DFT results

Compound & Symmetry & Case & expt. & Method & Remark & E_surf [J m⁻²] \\
\hline
PbSnTe2 & R-3m & (11-20) surface, 6.8 Å thin film & - & PBE & - & 0.42 \\
rhombohedral Bi & R-3m & (0001) surface, 3.9 Å thin film & Bi (phase not stated): mean surface energy = 0.5 J/m² (513 K) & PBEsol & - & 0.24 \\
MoP4 & C2/c & (001) surface, 8.2 Å thin film & - & MACE-MPA-0 (machine-learned potential) & - & 0.94 \\
CaAu2Cd & Fm-3m & (110) surface, 7.3 Å thin film & - & PET-MAD-S 1.6 (machine-learned potential) & - & 0.71 \\
PtSeTe & P3m1 & (11-20) surface, 7.8 Å thin film & - & PBEsol & - & 1.00 \\
Pd6GeSi2 & P-62m & (10-10) surface, 5.7 Å thin film & - & optB88-vdW & doubtful: it includes the strain energy of another functional's geometry & 1.64 \\
rutile VO2 & P42/mnm & (100) surface, 11.5 Å thin film & - & SevenNet-0 (machine-learned potential) & - & 0.64 \\
Y2Ni2BiSb & R3m & (11-20) surface, 9.1 Å film & - & BLYP & doubtful: it includes the strain energy of another functional's geometry & 0.96 \\
AgCu3O2 & Cmce & (110) surface, 8.7 Å thin film & - & PBEsol & doubtful: it includes the strain energy of another functional's geometry & 0.93 \\
ZrPtGe & F-43m & (110) surface, 8.7 Å thin film & - & PBEsol & - & 2.11 \\
rutile MoO2 & P42/mnm & (001) surface, 4.7 Å thin film & - & PBEsol & - & 1.48 \\
Rb3BrI2 & P4/mmm & (110) surface, 12.1 Å thin film & - & RPBE+D3 & doubtful: it includes the strain energy of another functional's geometry & 0.23 \\
CuBiOTe & P4/nmm & (100) surface, 8.1 Å thin film & - & PBE & - & 0.25 \\
Al5PAs3Sb & R3m & (11-20) surface, 8.1 Å thin film & - & LDA & doubtful: it includes the strain energy of another functional's geometry & 0.85 \\
Cd2ZnS2Se & Imm2 & (100) surface, 4.1 Å thin film & - & PBEsol & - & 0.34 \\
WMoGeSi3 & P4mm & (110) surface, 6.8 Å thin film & - & PBEsol & - & 2.31 \\
GaAl & Cm & (010) surface, 5.9 Å thin film & - & MACE-MPA-0 (machine-learned potential) & - & 0.64 \\
half-Heusler YAuSn & F-43m & (110) surface, 11.7 Å film & - & PW91 & doubtful: it includes the strain energy of another functional's geometry & 1.20 \\
delta′-Ti2N & I41/amd & (001) surface, 13.2 Å film & - & PBE & doubtful: it includes the strain energy of another functional's geometry & 1.89 \\
Ta2MoCN2 & Amm2 & (010) surface, 9.1 Å thin film & - & SevenNet-l3i5 (machine-learned potential) & - & 2.58 \\
HfZrN2 & P4/mmm & (110) surface, 11.4 Å thin film & - & WC & doubtful: it includes the strain energy of another functional's geometry & 1.68 \\
WMoN & I-4m2 & (100) surface, 6.3 Å thin film & - & PBEsol & - & 2.31 \\
MoCoNiCu & I-4m2 & (100) surface, 3.6 Å thin film & - & PET-OMat-S (machine-learned potential) & - & 2.07 \\
L12 Fe3Ga & Pm-3m & (111) surface, 4.2 Å thin film & - & MACE-MPA-0 (machine-learned potential) & - & 1.59 \\
fcc NiH & - & (001) surface, 11.0 Å thin film & - & PBEsol & - & 1.57 \\
ZrVSi & P4/nmm & (001) surface, 14.5 Å thin film & - & PBEsol & doubtful: it includes the strain energy of another functional's geometry & 2.18 \\
TiNbO4 & Cmmm & (010) surface, 6.8 Å thin film & - & r²SCAN & doubtful: it includes the strain energy of another functional's geometry & 0.71 \\
LiNiCdIn & F-43m & (110) surface, 4.5 Å film & - & PBE & - & 0.78 \\
2H-InAs & - & (10-10) surface, 7.5 Å thin film & InAs (F-43m): surface energy = 0.43 J/m² (single crystal, (110) face, indentation) & PBE & - & 0.37 \\
HfTiN & Pmn21 & (100) surface, 7.8 Å film & - & PBEsol & - & 2.72 \\
hexagonal close-packed Ag & - & (0001) surface, 11.8 Å thin film & Ag (Fm-3m): mean surface energy = 1.13 J/m² (solid-vapor interface) & PBE & doubtful: it includes the strain energy of another functional's geometry & 0.71 \\
rock salt TiN & - & (001) surface, 12.7 Å thin film & - & MEAM (force field) & - & 1.30 \\